Calculations on the reaction C3H9Si* + NH3 → C3H11NSi + H* at a full inhibitor layer of (dimethylamino)trimethylsilane (bound by SiMe3(NMe2) + H* → SiC3H9* + C2H7N; 2.8 per nm²) on amorphous SiO2 with 4.1×10¹⁴ OH/cm² (1.45 nm² surface unit cell) with HSE06-D3(BJ)//r2SCAN+rVV10 (remark: r2SCAN+rVV10 missed its lab check on layers' densities and losses; one patch of a glass that a learned potential made; the slab has a lower form) yield a ΔE‡ (from the adsorbed state) of 1.27 eV, an E_TS − E(separated reactants) of 0.94 eV, a final-state energy with products adsorbed, relative to reactants at infinite separation of 0.23 eV, a ΔE_rxn (separated reactants → separated products) of 1.15 eV and an energy of desorption of the volatile product of 0.92 eV.